cubic Al₃Sc (scandium trialuminide) in No. 221, H atoms dispersed at random in the lattice interstices, 12.0 per 100 lattice sites, initial site selected by a machine-learning potential; r2SCAN on PBEsol geometries (remark: the interstitials may not be on their most stable site); density of states at the Fermi level: 0.31 states/(eV atom)